{"compound": "Sr₂FeSnO₆", "space_group": "No. 225", "system": "119Sn Mössbauer parameters", "method": "r2SCAN", "isomer shift against CaSnO3 or SnO2 (Sn) [mm/s]": 0.14, "quadrupole splitting (Sn) [mm/s]": 0.00}
{"compound": "LaSbP2", "space_group": "Cm", "system": "121Sb Mössbauer spectrum", "method": "r2SCAN", "isomer shift against InSb (Sb) [mm/s]": -1.85, "quadrupole coupling (Sb) [mm/s]": 9.94, "field gradient Vzz (Sb) [×10²¹ V/m²]": -22.7, "field gradient's asymmetry (Sb)": 0.41}
{"compound": "BaLaNiTe₃", "space_group": "No. 63", "method": "r2SCAN+rVV10", "calculated least direct gap [eV]": 0.40, "calculated band gap with spin-orbit coupling [eV]": 0.12}
{"compound": "Sr₃Mg₃Ag₈", "space_group": "No. 71", "method": "r2SCAN", "calculated band gap [eV]": 0.00}